| crystal | space group | functional | mean sound velocity (Debye average) [km s⁻¹] | longitudinal sound velocity along the fastest direction [km s⁻¹] | minimum sound velocity over all directions [km s⁻¹] | polycrystalline acoustic impedance [MRayl] | amorphous limit of the lattice thermal conductivity at 300 K from the Cahill model [W/mK] |
|---|---|---|---|---|---|---|---|
| rock-salt CaS | Fm-3m | r²SCAN | 4.50 | 7.26 | 3.74 | 17.6 | 0.89 |
| ZnBe2O3 | Cmc21 | r²SCAN | 5.54 | 9.04 | 4.75 | 39.1 | 1.72 |